DFT results

Within r2SCAN, the (001) surface of PdAu (Pmma) is found to have a work function of 5.38 eV.
the Ni₁₅Sr₂Li₂(01-12) surface (R-3m, No. 166) was studied in r2SCAN, where its work function equals 3.44 eV.
the RuSc₅(100) surface (C2/m, No. 12) was studied in r2SCAN+rVV10, where its work function equals 3.18 eV.
the Ni2In-type AlZr₂(10-13) surface was studied in r2SCAN+rVV10, where its work function equals 3.69 eV.
Within r2SCAN, the (110) surface of BaPd3Sn (Imma) is found to have a work function of 3.65 eV.
Within r2SCAN+rVV10, the Ga₂Bi₅O₁₂(100) surface (C2/m, No. 12) is found to have a work function of 5.01 eV.
The (011) surface of Sc5SbSe4 (Immm) was studied in r2SCAN, where its work function equals 2.58 eV.
Within r2SCAN, the (021) surface of WReB (Fmmm) is found to have a work function of 4.69 eV.
Within r2SCAN+rVV10, the (111) surface of Hf2GaSb3 (P-4m2) is found to have a work function of 4.48 eV.
the SnRh₂Ho(100) surface (I4/mmm, No. 139) was studied in r2SCAN, where its work function equals 3.70 eV.
Within r2SCAN, the Ir₇Ru₃(310) surface (C2/m, No. 12) is found to have a work function of 5.06 eV.
The (113) surface of YZrRu2 (P4/mmm) was studied in PBEsol, where its work function equals 3.48 eV.